Calculated properties

When Y2Pd3GaGe4 [P-4m2] is calculated with DFT (r2SCAN), the unscreened Drude plasma energy is 4.08 eV, the smallest principal value of unscreened ħω_p is 2.32 eV, the lowest plasmon energy is 15.23 eV, the solar absorptance of an opaque sample is 44 %, the daylight transmittance of a 10 nm film is 25 % and the width of the hyperbolic region is 0.00 eV.
When Ni3Fe [#166] is calculated with DFT (r2SCAN), the NN Fe–Fe separation is 2.48 Å and the NN Ni–Ni separation is 2.48 Å.
We ran r2SCAN+U on Cu3Ag2F8 [#2] and found that its volume per atom is 14 A^3/atom.
When GaZnNi2 [#123] is calculated with DFT (r2SCAN), the width of the hyperbolic region is 0.00 eV and the average interband ε₂ between 800 and 2500 nm is 10.
When In2MgGeN4 [#121] is calculated with r2SCAN shifted to the HSE06 gap, the long-wavelength limit of the optical refractive index n_∞ is 2.35, the electronic part of the relative permittivity (ε_el) is 5.52, the refractive index at a wavelength of 589 nm is 2.61, the Δn (long-wavelength limit) is 0.032, the birefringence at a wavelength of 589 nm is 0.008 and the direct absorption onset at α = 1 μm⁻¹ is 1.97 eV.
We ran r2SCAN+rVV10 on AgB2AsO6 [#15] and found that its B/G ratio is 1.85, its speed of sound (longitudinal) is 4.26 km/s, its v_t is 2.39 km/s, its average sound speed v_avg is 2.66 km/s, its θ_Debye is 349 K and its minimal lattice thermal conductivity (k_min) is 0.98 W/mK.
When Zn3Mo [#194] is calculated with DFT (r2SCAN), the L* (CIELAB colour) is 75, the CIE 1976 a* coordinate is 1, the b* coordinate in CIELAB colour space is 1 and the chroma in the CIE L*a*b* colour space is 2.
When Sm11Ni4In9 [Cmmm] is calculated with DFT (r2SCAN), the Sm 5d projected DOS at the Fermi level (states/eV per Sm atom) is 0.71, the Ni 3d projected DOS at the Fermi level (states/eV per Ni atom) is 0.28, the In 5s projected DOS at the Fermi level (states/eV per In atom) is 0.035 and the In 5p projected DOS at the Fermi level (states/eV per In atom) is 0.31.